Q: What does r²SCAN give for RuSb (#62)?
A: The formation energy is -0.16 eV/atom.

Q: What does PET-OMAD-S (machine-learned potential) give for MoCu (#123)?
A: The formation energy is 0.22 eV/atom.

Task: estimate the SevenNet-l3i5 (machine-learned potential) result for Hf₄Zr₈AgAu₃ (#139).
Answer: formation energy -0.28 eV/atom

Q: What does AM05 give for Ag₄Cd₂SiGeS₈ (#6) (remark: doubtful: it includes the strain energy of another functional's geometry)?
A: The formation energy is -0.35 eV/atom.